DFT results

Cs2PbSnBr6 (P4/mmm) by HSE06@PBE => theoretical smallest direct gap 1.673 eV
B2 ScRu (Pm-3m, No. 221), -3.6% uniaxial strain along [001], other dimensions held by MACE-MPA-0 (machine-learned potential) => lowest optical phonon at the zone centre (negative if imaginary) 164.3 cm⁻¹
trigonal CaMg2Sb2 (P-3m1, No. 164), +2.4% biaxial strain in the (10-10) plane, other dimensions held by PBE0@PBE => theoretical smallest direct gap 2.615 eV
cubic MnZn (Pm-3m, No. 221) by DFT-PBEsol => formation energy 0.10 eV per atom